Simulation summary

1. InAgMg<sub>3</sub> (Pm-3m), neutral vacant magnesium site (14-fold site), 30-atom supercell: r2SCAN electronic DOS in a window of about ±0.4 eV centered on the Fermi energy 0.318 states/eV per atom
2. HfTa2Ge2 (P4/mbm): PBEsol electronic DOS in a window of about ±0.2 eV centered on the Fermi energy 0.259 states/eV per atom, shear modulus (VRH average) 108.1 GPa, aggregate Young's modulus Y (VRH) 271.6 GPa, stiffness matrix element C11 333.1 GPa, stiffness matrix element C12 96.04 GPa, stiffness matrix element C13 130.6 GPa
3. La4Te7 (Cmm2): r2SCAN+D3(BJ)-ATM electronic DOS in a window of about ±0.4 eV centered on the Fermi energy 0.146 states/eV per atom
4. LaCo4B4 (P42/n), (001) surface, 5.6 Å film: PBEsol specific surface energy 2.8 J/m2
5. AlCoLa (1 0 0) (Pbcm), film thickness 16.7 Å: r2SCAN electron work function 2.2 eV
6. Sn<sub>4</sub>CuAu<sub>2</sub> (C2/m), neutral vacant tin site (5-fold site), 28-atom cell, chemical potentials of the pure elements: r2SCAN+SOC (remark: doubtful: it includes the strain energy of another functional's geometry) defect formation energy 1.3 eV
7. Nb<sub>3</sub>Ta<sub>2</sub>TiC<sub>3</sub> (R3): r2SCAN+D3(BJ)+SOC electronic DOS in a window of about ±0.4 eV centered on the Fermi energy 0.498 states/eV per atom
8. Tl<sub>5</sub>LaTe<sub>4</sub> (1 1 0) (C2/m), film thickness 8.9 Å: PBEsol specific surface energy 0.3 J/m2
9. ordered Cs<sub>0.5</sub>Rb<sub>0.5</sub>BrF (I4mm), substitutional barium on the rubidium site, site fraction 1/5: r2SCAN substitution energy -3.1 eV
10. NpOSe (P4/nmm), (100) surface, 3.8 Å film: PBEsol+SOC specific surface energy 0.6 J/m2
11. GaRuFe (Pm): PBEsol (remark: doubtful: it relaxed to a cell whose proportions differ from the given one's by over 8%) mean atomic volume 12 A^3/atom
12. 4Hc-TaSe<sub>2</sub> (P6<sub>3</sub>mc), substitutional tungsten on the tantalum site (site 1 of 2), site fraction 1/12: r2SCAN+D3(BJ) lattice constant a 3.436 Å, c-axis lattice parameter 25.64 Å, average distance from the dopant site to its 6 nearest neighbors 2.552 Å, relative change in volume per atom -0.649 %